a single Mg adatom on monolayer MoSe2
functional: PBEsol
remark: the same calculation in r2SCAN+rVV10 missed its lab check on metal adatoms
Ead, free-atom reference (negative for exothermic adsorption): -0.433 eV